| compound | space group | system | theory | remark | result |
|---|---|---|---|---|---|
| Co8Nb3Ti | No. 156 | neutral Co-site vacancy (V(Co)) (site 2 of 4), 36-atom supercell | DFT (r2SCAN) | doubtful | density of states within about 0.4 eV of the Fermi level 1.180 states/eV per atom; spin polarisation near the Fermi level -21.67 %; net spin moment of the cell 34.4 μB; largest spin moment on one atom 1.778 μB |
| In2Ni6C | No. 123 | Ge at the C position (Ge(C)), 1 of 4 replaced | HSE12 | - | density of states within about 0.4 eV of the Fermi level 0.386 states/eV per atom |
| MgCaSb2 | - | (100)-oriented film, ~9 Å slab cut parallel to the {100} planes of the tetragonal parent structure | DFT (r2SCAN) | - | ionization energy 3.8 eV |
| D019 Ir3W (10-10) surface | - | 19.0 Å thick film | DFT (PBEsol) | - | surface energy 3.4 J/m2 |
| Ca3SnSe4 | P4/mmm | (110) surface, 8.8 Å film | DFT (LDA) | doubtful: it includes the strain energy of another functional's geometry | surface energy 0.5 J/m2 |
| In2Pd4LaMg (11-20) surface | No. 166 | 11.3 Å thick film | DFT (PBEsol) | - | surface energy 1.1 J/m2 |
| Au2GdSi2 (100) surface | No. 139 | 8.5 Å thick film | DFT (PBEsol) | - | density of states within about 0.2 eV of the Fermi level 0.701 states/eV per atom; spin polarisation near the Fermi level -17.53 %; largest spin moment on one atom 6.986 μB |
| SnLa2O5 (100) surface | No. 55 | 9.8 Å thick film | HISS | - | computed smallest direct gap 4.490 eV |
| Al2Pt5Mg (100) surface | No. 139 | 4.0 Å thick film | DFT (r2SCAN) | - | work function 4.7 eV |
| GaPdSc (001) surface | No. 62 | 7.5 Å thick film | DFT (r2SCAN) | - | density of states within about 0.2 eV of the Fermi level 0.719 states/eV per atom |
| Re2S3Se | No. 2 | - | TASK | - | hole mass (harmonic mean over directions) 1.292 m_e |
| Pt4GeSi | No. 123 | - | hybrid DFT (HSE06) | - | density of states within about 0.4 eV of the Fermi level 0.214 states/eV per atom |
| In3Sc4Mg | No. 51 | neutral In antisite on the Sc site (In(Sc)) (site 2 of 2), 32-atom supercell | DFT (r2SCAN) | - | mean outward shift of the defect site's first shell of neighbours -0.012 Å; largest shift of a host atom 0.246 Å |
| double perovskite NbAlSr2O6 | - | Cr at the Al position (Cr(Al)), 1 of 4 replaced | DFT (PBEsol) | - | computed widest gap near the Fermi level 1.172 eV; computed gap between filled and empty levels 1.172 eV |
| Pt14CrMo | No. 123 | neutral Cr antisite on the Pt site (Cr(Pt)) (site 3 of 5), 32-atom supercell | r2SCAN+rVV10 | - | density of states within about 0.4 eV of the Fermi level 1.014 states/eV per atom; spin polarisation near the Fermi level 20.55 %; net spin moment of the cell 6.966 μB; largest spin moment on one atom 3.102 μB |
| CuNi3Fe2 (110) surface | No. 123 | 7.0 Å thick film | hybrid DFT (HSE06) | - | computed band gap 0.0 eV |